At the rev-vdW-DF2 level, the dissociation step cyclo[CH(SiCl)CHCHCHCH]_ads → Cp_ads + SiCl_ads on a tetragonal MoSi2(112) slab terminated by Si shows a Si-C distance in the transition state (breaking bond) of 2.31 Å, a magnitude of the transition state's imaginary frequency (rigid slab) of 222 cm-1, a net Bader charge on the adsorbate in the transition state of -1.57 e and a zero-point correction to the forward barrier of -0.07 eV.
According to HSE06 on r2SCAN geometries, an O atom (bonded to 2 Ga and 1 Zn at 1.83 to 2.12 Å) in a-InGaZnO4 (defect-free, quenched sample 2) (remark: such values missed their lab check; a learned potential made the glass) has a quadrupole coupling C_Q of ¹⁷O of 4.57 MHz.
At the optB88-vdW//r2SCAN+rVV10 level, the reaction HfCpCl3 → C5H4Cl3Hf* + H* (by C-H scission; HfCpCl3 = trichloro(cyclopentadienyl)hafnium) on bare Ru(0001) (1.01 nm² cell) (remark: r2SCAN+rVV10 missed its lab check on barriers; the adsorbed molecule has a nearly broken bond) shows an activation barrier (from the adsorbed state) of 1.14 eV.
At the optB88-vdW//r2SCAN+rVV10 level, the reaction HfCp(NMe2)3 → Hf(C5H5)(NMe2)2* + NMe2* (HfCp(NMe2)3 = (cyclopentadienyl)tris(dimethylamido)hafnium) at a full inhibitor layer of 1-octanethiol (bound by OctSH → C8H17S* + ½ H2; 6.1 per nm²) on clean copper (111) surface (1.48 nm² cell) (remark: not checked against measurements; a surface atom is drawn up, over an unknown barrier; from a constrained structure, not a true saddle; its electronic state is in doubt) shows a transition-state energy (relative to the separated reactants) of 3.53 eV, an activation barrier (from the adsorbed state) of 4.25 eV and a shift of the transition-state energy by the inhibitor (inhibited less uninhibited surface, each at its best site) of 3.92 eV.
At the r2SCAN meta-GGA level, iron on a gold site at a coherent twin boundary (CTB) on (111) in gold (Au) in Fm-3m (remark: not checked against measurements; an electronic state is unsure) shows a segregation energy (on the site nearest the fault plane, negative if bound) of 0.046 eV and a segregation energy (on the lowest site near the fault, negative if bound) of 0.009 eV.
According to HSE06 on r2SCAN geometries, a Zn atom (neighbours O at 1.92, 1.97, 2.00 and 2.02 Å; nearest metal Zn at 3.08 Å; 4.44 Å from the defect) at an O vacancy (charge +1; the missing O was bonded to 2 Ga and 1 Zn; nearest metals Ga at 1.9 Å, Zn at 2.3 Å, Ga at 2.4 Å, Ga at 2.9 Å and Ga at 3.3 Å) in Ga-Zn-O in the amorphous phase (Ga:Zn at. ratio 2:1) (remark: a learned potential made the glass; this form is never the stable one in HSE06) has a net s spin on the atom (in its PAW sphere) of 0.005 electrons, a net p spin on the atom (in its PAW sphere) of 0.003 electrons and a net d spin on the atom (in its PAW sphere) of 0.001 electrons.
At the r2SCAN meta-GGA level, interstitial Fe in diamond cubic Si in Fd-3m (neutral, 2 unpaired electrons) shows an on-site force constant of Fe (in any direction) of 5.4 eV/Å².
According to binary-encounter-Bethe (BEB) theory on Hartree-Fock orbitals with an ωB97M-V threshold, gaseous TaCl4(dmp) (name: tetrachloro(3-dimethylaminopropyl)tantalum) (remark: not checked against measurements; Hartree-Fock's electronic state may differ from DFT's) has a peak total electron-impact ionization cross section of 30.3 Å² and an electron energy at the peak of the ionization cross section of 75 eV.